Simulation summary

Crystal & Symmetry & Case & Functional & Remark & Result \\
\hline
Al(CH3)2Cl adsorbed on Al-terminated θ-CuAl2(001) & - & - & rev-vdW-DF2 & this method missed its lab check on binding energies & harmonic-oscillator adsorption free energy at 10 Pa, 200 °C -0.02 eV; harmonic-oscillator adsorption free energy at 10 Pa, 300 °C 0.24 eV; harmonic-oscillator adsorption free energy at 10 Pa, 400 °C 0.50 eV \\
rutile stannic oxide & - & Ga_Sn-H_i pair, minimum-energy configuration at every charge state & DFT-HSE06 & the supercell may bias an open shell's anisotropy; not checked against measurements & thermodynamic transition level ε(+1/0) relative to the valence band maximum at a hydrostatic volumetric strain of -1.5% 0.243 eV; thermodynamic transition level ε(+1/0) relative to the valence band maximum at a hydrostatic volumetric strain of +1.5% 0.293 eV; (+1/0) charge transition level above the VBM at -2% biaxial strain in the (001) plane 0.263 eV; (+1/0) charge transition level above the VBM at +2% biaxial strain in the (001) plane 0.292 eV; ε(+1/0) − E_VBM for the lowest-energy orientation under [100] uniaxial stress at -1% strain 0.267 eV; ε(+1/0) − E_VBM for the lowest-energy orientation under [100] uniaxial stress at +1% strain 0.270 eV \\
gas-phase dissociative electron attachment e⁻ + InBr3(py) → InBr2(py)⁻ (as loosely held pieces) + Br & - & py: pyridine & PBE0-D3(BJ)//ωB97X-D3(BJ) & not checked against measurements & 0 K thermochemical threshold energy 0.78 eV \\
B-tantalum(V) oxide & - & Ru_Ta center, μi = μi(pure element) for every species & DFT-HSE06 & a hybrid suits this metal reservoir poorly; not checked against measurements & E_form (EF at midgap) 7.76 eV; thermodynamically stable charge state at EF = E_VBM + Eg/2 -1 e; E_f(q = +3, EF = E_VBM) 5.40 eV; E_f(q = +2, EF = E_VBM) 5.86 eV; E_f(q = +1, EF = E_VBM) 6.68 eV; E_f(q = 0, EF = E_VBM) 7.79 eV \\
hydroxylated w-ZnO(10-10) with terminal OH, bridging OH and H2O coverages of 3.0, 3.0 and 3.0 nm⁻² respectively & - & band of the symmetric O-H stretch of hydrogen-bonded OH2 bonded to Zn (4 modes per cell), 1.3 nm² supercell & DFT-PBEsol & not checked against measurements & per-cell infrared absorption intensity for light polarized normal to the surface 370 km/mol \\
reaction MoCp2Cl2* + Zn* → MoCp2Cl* + ZnCl* on Mo(110) & - & - & optB88-vdW//rev-vdW-DF2 & the same calculation in rev-vdW-DF2 missed its lab check; the path may rise further; the barrier may be far too high, as the path may not begin at the reactant's lowest pose; only an estimate, as no saddle converged & reaction barrier referenced to the separately adsorbed reactants 2.38 eV \\
inward diffusion of O at the ferromagnetic Co(0001) surface & - & O coverage 2.1 atoms/nm², from the most stable surface site to the most stable subsurface site up to 2.15 Å deep & r2SCAN+rVV10 on rescaled rev-vdW-DF2 geometries & - & Ea (overall, without ZPE) 2.77 eV \\
cleavage of the Mo–O bond by HF in water for the MoO2(OH)-OMoO2OH cluster model of MoO3 & - & 3 extra explicit H2O, [etchant] = 1 M, incoming ligand coordinates to the metal first & r2SCAN-D4/SMD//B3LYP-D4 & this method missed its lab check; the metal has fewer neighbors than in many solids, so may react far more easily than its film; the metal may hold too few waters; ωB97M-V's barriers on metals are below measured ones; forms with a further bridge, which can be much lower, were left out & activation free energy at 25 °C (largest rise from the reactants or any earlier minimum) 45.6 kJ/mol; log10 of the pseudo-first-order Eyring rate constant per bond in s⁻¹ at 25 °C and 1 mol/L etchant 4.8 \\
Ni in place of one Si atom in the top plane of the Ru/Si-terminated CsCl-type RuSi(110) surface & - & - & r2SCAN+rVV10 on rescaled rev-vdW-DF2 geometries & the same calculation in rev-vdW-DF2 missed its lab check on pure metals & substitutional defect formation energy E_f (μ_Ni from ferromagnetic bulk Ni, μ_Si from bulk Si) 1.84 eV; E_segr from a like site at 4.2 Å depth to this site (negative if exothermic) 0.37 eV \\
bare Ru(0001) versus amorphous Si3N4 with 4.3 NH2 and 4.3 NH per nm² & - & initial uptake of bis(ethylcyclopentadienyl)ruthenium after the inhibitor 2,2,6,6-tetramethyl-3,5-heptanedione (enol) (100 Pa; a full layer wherever it stays), precursor at 10 Pa & transition-state theory on rev-vdW-DF2//r2SCAN+rVV10 (no better than guessing on published processes) & this method missed its lab check on sticking probabilities; first steps on ideal surfaces, not a film's selectivity; one patch of a glass that a learned potential made; the slab has a lower form; this approach missed its lab check on selectivity; uptake on Ru(0001) is rough; uptake on Si3N4 is rough & log10 of the ratio of the uptake rate on Ru(0001) to that on Si3N4 at 150 °C 6.2; log10 of the ratio of the uptake rate on Ru(0001) to that on Si3N4 at 250 °C 4.7; log10 of the ratio of the uptake rate on Ru(0001) to that on Si3N4 at 350 °C 3.9 \\
gaseous MoHI3 & - & - & r2SCAN-D4//PBE0-D3(BJ) & - & ΔE(BS singlet − triplet) 36.8 kJ/mol \\
short-circuited W(110)/Hf0.5Zr0.5O2(001)/W(110) capacitor with a polar Pca2_1 film & - & 8 cation planes thick, ordered alloy, bcc W strained to fit the film, abrupt single-domain model, polarization counted from cubic fluorite, with 1/2 F added for each outermost cation at its top interface, polarized toward the top interface, at the interface that the polarization points away from & r2SCAN+rVV10 & not checked against measurements & surface density of contacts between the film's O and the electrode's W 18.9 per nm²; minimum distance between O in the film and W in the electrode 2.06 Å; ⟨d⟩ of O(film)–W(electrode) contacts 2.17 Å; surface density of contacts between the film's Zr and the electrode's W 13.9 per nm²; minimum distance between Zr in the film and W in the electrode 2.95 Å; ⟨d⟩ of Zr(film)–W(electrode) contacts 3.42 Å \\
galena (PbS) & Fm-3m & interstitial Ta, with the pure elements as reservoirs & r2SCAN+rVV10 with HSE06 band edges & a lower state may be missing; an unsure finite-size correction; not checked against measurements & E_form (EF at midgap) 1.12 eV; thermodynamically stable charge state at EF = E_VBM + Eg/2 5 e \\
AlMe2(OiPr) adsorbed on hydroxylated α-Al2O3(0001), with 15.3 bridging OH per nm² & - & associative (non-dissociative) adsorption at 0.73 nm⁻² & rev-vdW-DF2//r2SCAN+rVV10 & not checked against measurements; counts from the monomer, though the vapour can be largely dimers & E_ads (negative for stable adsorption) -2.01 eV \\
reaction Nb(Cp)* + H* → Nb* + CpH* on Si-terminated NbSi2(10-12) & - & - & harmonic transition-state theory on rev-vdW-DF2 & this method missed its lab check on barriers; the saddle has no imaginary mode on a rigid slab; the saddle is only one stage's, and another may be higher; the barrier may be too low, as DFT didn't follow the whole path; DFT didn't follow the whole path & base-10 logarithm of the per-site forward rate constant in s⁻¹ at 200 °C and unit coverages -27.9; base-10 logarithm of the per-site forward rate constant in s⁻¹ at 300 °C and unit coverages -21.0; base-10 logarithm of the per-site forward rate constant in s⁻¹ at 400 °C and unit coverages -16.1 \\
amorphous InGaZnO4 of low density (5.24 g/cm³) & - & Ga atom (neighbours O at 1.83, 1.84 and 1.86 Å; nearest metal Ga at 3.06 Å; 1.82 Å from the defect) with the most spin in its sphere at an O vacancy (charge +1; the missing O was bonded to 2 In and 1 Ga; nearest metals Ga at 1.8 Å, In at 2.3 Å, In at 2.4 Å, Ga at 3.2 Å and In at 3.4 Å) & LAK on r2SCAN geometries & not checked against measurements; a learned potential made the glass; the isotropic part lacks core polarization; this form is never the stable one in HSE06 & isotropic hyperfine parameter for ⁶⁹Ga 2145 MHz; principal ⁶⁹Ga hyperfine coupling constant of smallest magnitude 2073 MHz; intermediate-magnitude ⁶⁹Ga A-tensor principal component 2076 MHz; ⁶⁹Ga hyperfine coupling Azz (largest-magnitude principal value) 2285 MHz \\
gaseous Nb(OEt)4⁻ & - & singlet, anion of: tetraethoxoniobium & r2SCAN-D4//ωB97X-D3(BJ) & - & ΔE(singlet → triplet) excluding zero-point energy 0.41 eV \\
a-Si3N4 with F and NH (rearranged structure) & - & recoil ejection of H from the surface, 1.16 nm² slab at 0 K, outermost H launched along the outward normal, 1 bond to substrate N & DFT-r2SCAN & not checked against measurements; a learned potential made the glass & energy cost of removing a neutral hydrogen atom with all atomic positions fixed 5.05 eV \\
a single F adatom on bare β-Mo2N(001) & - & - & RPBE & not checked against measurements & adsorption energy relative to the free atom (negative = bound) -4.791 eV \\
amorphous In-Ga-Zn-O (In:Ga:Zn = 2:3:1) & - & O atom (bonded to 3 Ga; 2.93 Å from the defect) at interstitial H (charge -1; as H on metal; nearest metals Ga at 1.8 Å, In at 2.0 Å, Ga at 2.8 Å, Ga at 3.0 Å and Ga at 3.2 Å) & DFT-r2SCAN & not checked against measurements; a learned potential made the glass; usually not the lowest form at this charge; without the cell's charged background, about 0.2 eV higher per unit of positive charge; with the core hole its sign may differ & O 1s binding energy shift in the initial-state approximation, relative to the O mean in the pristine film -0.08 eV; initial-state oxygen 1s core-electron binding energy minus that of the same atom without the defect -0.04 eV \\
Ir(CH2CHCH2)2(CH2CHCH) adsorbed at the (011) face of IrSi with Si termination (axis convention b < a < c) & - & - & r2SCAN+rVV10//rev-vdW-DF2 & the same calculation in rev-vdW-DF2 missed its lab check & formation energy relative to Ir(s), CH4(g) and H2(g) 8.33 eV \\
B3-type Al0.67Sc0.33N with cation-site occupancies of 2.08% Mg and 2.08% Ti & - & 0 GPa, Al30Sc16TiMgN48 quasirandom supercell, single configuration & DFT-PBEsol & not checked against measurements & energy relative to the wurtzite phase 108.0 meV per formula unit \\
gaseous Ta(NtBu)(NEt2)3 & - & - & PBE0-D3(BJ) & - & magnitude of the dipole moment 1.63 D; HOMO level -5.66 eV; calculated frontier orbital energy gap 5.39 eV; ZPE correction to the electronic energy 1424.6 kJ/mol; S° at T = 298 K 795 J/(mol K); harmonic ν̃ of the most intense IR band 1344 cm^-1 \\
amorphous InGaO_x (In/Ga = 3/1) & - & O atom (bonded to 2 In and 1 Ga; 3.54 Å from the defect) at an O vacancy (charge +2; the missing O was bonded to 4 In; nearest metals In at 2.0 Å, In at 2.2 Å, In at 2.3 Å, In at 3.0 Å and Ga at 3.2 Å) & DFT-r2SCAN & such values missed their lab check; a learned potential made the glass & ¹⁷O C_Q 4.91 MHz; EFG asymmetry parameter η 0.64 \\
Si(100)-(2×1):H with one H per dimer atom & - & SiH2I2 adsorbed, 1.18 nm² surface unit cell & transition-state theory on optB88-vdW//r2SCAN+rVV10 & not checked against measurements & log10 of the rate coefficient for molecular desorption in s⁻¹ at 150 °C 12.2 \\
TaCp adsorbed on Si-terminated TaSi2(10-12) & - & - & rev-vdW-DF2 & this method missed its lab check & formation energy relative to Ta(s), CH4(g) and H2(g) 3.59 eV \\
deprotonation of [PdCl2(H2O)2] to [PdCl2(OH)(H2O)]⁻ and H⁺ in aqueous solution & - & - & r2SCAN-D4/SMD//B3LYP-D4 with 12 explicit outer waters & the same calculation in ωB97M-V/SMD missed its lab check; the method's mean absolute error on like measurements is 2.6 log units & pK_a at 25 °C 2.8 \\
reaction cyclo[CH2CH2CH2CH2CHCH]* → cyclo[CH2CH2CH2CHCHCH]* + H* on Si-terminated Mo3Si(110) & - & - & optB88-vdW//rev-vdW-DF2 & not checked against measurements & surface reaction energy ΔE, each adsorbate in its own cell 0.03 eV \\
InGaZnO4:Si (R3m, 25% substitution on the Ga site, [Si] = 3.1×10²¹ cm⁻³) & - & Ga and Zn ordered into separate layers, periodic impurities in the neutral charge state, lattice vectors from r2SCAN before doping, SOC off & DFT-r2SCAN & not checked against measurements & Fermi-surface band velocity as a fraction of the undoped band's, corrected for folding by the dopant superlattice 0.95; spectral weight of the unfolded band at the Fermi surface 91 %; proportion of the band's wavefunction weight on Si sites at E = EF 2.7 %; projected weight of the undoped band on the atom to be replaced, at the Fermi surface 4.3 % \\
monatomic iodine adsorbed on the (111) facet of Al3Sc terminated by both Al and Sc after uptake of 12.1 nitrogen adatoms per square nanometer & - & 1.16 nm² surface supercell & rev-vdW-DF2 & this method missed its lab check on clean surfaces; the surface itself rearranges; the layer has a lower arrangement that the search missed; may include a further rebuilding of the surface & adsorption energy (negative values indicate binding) -3.63 eV; change in E_ads with respect to the pristine surface (positive = less strongly bound) -0.57 eV \\
aluminium & Fm-3m, cubic & Mg_Al-O_i pair, 108-atom host supercell & PBEsol on rescaled r2SCAN geometries & not checked against measurements; takes r2SCAN's k-mesh correction, which is too large for this functional & binding energy of the lowest-energy configuration found (positive = attractive) 0.195 eV \\
the gas-phase dissociation SiMe3(acac)⁻ → SiMe3 + acac⁻ & - & acac: acetylacetonato & ωB97M-V//ωB97X-D3(BJ) & not checked against measurements & E_diss at 0 K 1.84 eV \\